Computed values

We ran PET-OMat-S (machine-learned potential) on WRu2Pt [Amm2, No. 38] ((001) biaxial strain, ε = -2%) and found that its energy relative to the unstrained structure is 17.73 meV/atom and its half-trace of the in-plane stress tensor (compression negative) is -9.900 GPa.

When LaYAg3Zn [Cm, No. 8] ((100) biaxial strain, ε = +1%) is calculated with SevenNet-l3i5 (machine-learned potential), the energy relative to the unstrained structure is 0.868 meV/atom and the half-trace of the in-plane stress tensor (compression negative) is 0.584 GPa.

When KBe2BO3F2 [R-3c] (+4.5% shear strain between [11-20] and [0001]) is calculated with PBEsol, the energy relative to the unstrained structure is 1.472 meV/atom and the shear component of the stress tensor is 0.884 GPa.

We ran MACE-MPA-0 (machine-learned potential) on Li4UO5 [I4/m, No. 87] ((001) biaxial strain, ε = +1.5%) and found that its energy relative to the unstrained structure is 1.986 meV/atom and its half-trace of the in-plane stress tensor (compression negative) is 1.934 GPa.

We ran rVV10 on C10H6Cl2N2O4 [P-1, No. 2] ((001) biaxial strain, ε = +2%) and found that its energy relative to the unstrained structure is 0.629 meV/atom and its half-trace of the in-plane stress tensor (compression negative) is 0.423 GPa.

We ran PET-OMat-S (machine-learned potential) on uranium boron carbide (UBC) [Cmcm, No. 63] ((001) biaxial strain, ε = +0.8%) and found that its energy relative to the unstrained structure is 1.909 meV/atom and its half-trace of the in-plane stress tensor (compression negative) is 3.191 GPa.

When La4PdO7 [C2/m, No. 12] (+1% strain along [001], no Poisson relaxation) is calculated with PBEsol, the energy relative to the unstrained structure is 0.804 meV/atom and the uniaxial normal stress (compression negative) is 1.794 GPa.

When Rb2K2CdBi2 [R-3m, No. 166] ((10-10) biaxial strain, ε = +2%) is calculated with SevenNet-l3i5 (machine-learned potential), the energy relative to the unstrained structure is 2.198 meV/atom and the half-trace of the in-plane stress tensor (compression negative) is 0.332 GPa.

We ran r2SCAN on Cu2HgTiS4 [I-42m] (+2.25% uniaxial strain along [100]) and found that its energy relative to the unstrained structure is 1.191 meV/atom and its uniaxial normal stress (compression negative) is 0.894 GPa.

We ran HSE06 on cadmium(II) selenide (CdSe) [P42/mnm, No. 136] ((100) biaxial strain, ε_∥ = +4.5%, ε_⊥ = 0) (remark: doubtful: two programs disagree under PBEsol) and found that its energy relative to the unstrained structure is 36.27 meV/atom.

When SrCu2GeS4 [P3221, No. 154] (+4.5% strain along [11-20], no Poisson relaxation) is calculated with r2SCAN, the energy relative to the unstrained structure is 12.42 meV/atom and the uniaxial normal stress (compression negative) is 4.274 GPa.

We ran MS2 on Cs2SiH6 [Fm-3m, No. 225] (-1% [001] uniaxial strain) and found that its energy relative to the unstrained structure is 0.231 meV/atom and its uniaxial normal stress (compression negative) is -0.221 GPa.

When Cs4RbCuSb2 [R-3m] (+2% uniaxial strain along [1-100]) is calculated with r2SCAN, the energy relative to the unstrained structure is 0.239 meV/atom and the uniaxial normal stress (compression negative) is 0.095 GPa.

When Bi2O2Se [I4/mmm] (+2.25% shear strain between [001] and [100]) is calculated with r2SCAN, the energy relative to the unstrained structure is 0.267 meV/atom and the shear component of the stress tensor is 0.224 GPa.

When ScZrBi [I4/mmm, No. 139] ((110) biaxial strain, ε = -4.5%) is calculated with MACE-MPA-0 (machine-learned potential), the energy relative to the unstrained structure is 59.88 meV/atom and the half-trace of the in-plane stress tensor (compression negative) is -9.777 GPa.

When Tl5Br4I [C2/m, No. 12] ((001) biaxial strain, ε = +1.5%) is calculated with PET-OMAD-S (machine-learned potential), the energy relative to the unstrained structure is 0.998 meV/atom and the half-trace of the in-plane stress tensor (compression negative) is 0.286 GPa.

When Rb2GeClBr5 [I4mm, No. 107] ((001) biaxial strain, ε = +1.6%) is calculated with r2SCAN, the energy relative to the unstrained structure is 0.836 meV/atom and the half-trace of the in-plane stress tensor (compression negative) is 0.281 GPa.

We ran r2SCAN on Cs3Ag2I [P4/mmm, No. 123] (-3% [100] uniaxial strain) and found that its energy relative to the unstrained structure is 2.134 meV/atom and its uniaxial normal stress (compression negative) is -0.468 GPa.

When GeAsSe [Pnna, No. 52] (+1.5% [100] uniaxial strain) is calculated with r²SCAN+D3(BJ), the energy relative to the unstrained structure is 0.892 meV/atom and the uniaxial normal stress (compression negative) is 0.742 GPa.

When Zn8AlGa [C2/m, No. 12] ((001) biaxial strain, ε = -1.5%) is calculated with HISS (remark: doubtful), the energy relative to the unstrained structure is 3.068 meV/atom.

When Cu2MnHfS4 [I-42m, No. 121] ((010) biaxial strain, ε = +1%) is calculated with PET-OMat-S (machine-learned potential), the energy relative to the unstrained structure is 1.287 meV/atom and the half-trace of the in-plane stress tensor (compression negative) is 1.016 GPa.

When Sc2ZrTiCo4 [P4/mmm, No. 123] ((100) biaxial strain, ε = +3.6%) is calculated with MACE-MPA-0 (machine-learned potential), the energy relative to the unstrained structure is 20.96 meV/atom and the half-trace of the in-plane stress tensor (compression negative) is 5.876 GPa.

When Ga6AsP5 [C222] (+0.8% uniaxial strain along [010]) is calculated with GFN1-xTB (tight binding), the energy relative to the unstrained structure is 0.320 meV/atom and the uniaxial normal stress (compression negative) is 0.577 GPa.

When A15 V3Sn (-1.2% [111] uniaxial strain) is calculated with PET-MAD-S 1.6 (machine-learned potential), the energy relative to the unstrained structure is 0.842 meV/atom and the uniaxial normal stress (compression negative) is -1.427 GPa.